Calculated properties

DD-PBE0 on HSE06 geometries gives the silicon–molybdenum complex (SiIn–MoIn) in bixbyite diindium trioxide (charge +2, spin 1, on the In site with 6 O at a mean 2.19 Å and the In site with 6 O at a mean 2.19 Å, about C1 symmetry, nucleus: In with 6 O at 2.15 to 2.37 Å, 3.3 Å from the atom with the most spin) a quadrupolar coupling constant C<sub>Q</sub> of ¹¹⁵In of 205 MHz and a Voronoi atomic spin population ρ of 0.012 electrons.